Simulation summary

monoclinic Ag(BF4)2 (C2/m, No. 12) / hybrid DFT (HSE06) / theoretical lowest direct bandgap: 2.76 eV
monoclinic Cs3LaAc2Te6 (C2/m, No. 12) / hybrid DFT (HSE06) / theoretical lowest direct bandgap: 2.69 eV / theoretical fundamental gap including spin–orbit effects: 2.10 eV / theoretical SOC-corrected minimum direct gap: 2.51 eV
monoclinic C6H4N2S3 (Cc, No. 9) / hybrid DFT (HSE06) / theoretical lowest direct bandgap: 3.93 eV / theoretical fundamental gap including spin–orbit effects: 3.91 eV
monoclinic C11H13NO3 (P2_1, No. 4) / hybrid DFT (HSE06) / theoretical lowest direct bandgap: 3.93 eV / theoretical fundamental gap including spin–orbit effects: 3.90 eV